DFT results

compound  symmetry  case  method  remark  enthalpy of formation [eV/atom]  observed
GeSi4C5  I-4m2  -  PET-MAD-S 1.6+D3(BJ) (machine-learned potential)  -  -0.2  -
ZnSnO3  R3m  -  MACE-MPA-0+D3(BJ) (machine-learned potential)  -  -1.6  -
Pb3Zr2TiO9  Amm2  -  MACE-MPA-0 (machine-learned potential)  -  -2.5  -
cubic perovskite SrZrO3  -  -  PBEsol  -  -3.3  SrZrO3 (Pnma): formation enthalpy = -1767.3 kJ/mol, or -3.6634 eV/atom (298 K)
Ga2CS  R3m  -  AM05  -  0.0  -
Ir3Ni5  Cmm2  -  PET-OMat-S (machine-learned potential)  -  0.0  -
InGaAlSb3  P1  ordered P1 structure with 62% unlike-atom pairs  r2SCAN  doubtful: it includes the strain energy of another functional's geometry  -0.2  -
PbHfH6  C2/m  -  PET-OMAD-S (machine-learned potential)  -  0.0  -
CdHgS2  P-4m2  -  MACE-MPA-0 (machine-learned potential)  -  -0.4  -
CoNiGeSi  P4mm  -  PBE  -  -0.2  -
monoclinic Ba2BiTaO6  -  -  PBEsol  -  -2.6  -
ordered Ta0.5Nb0.5MoAl6  Pmmm  -  PBEsol  -  -0.3  -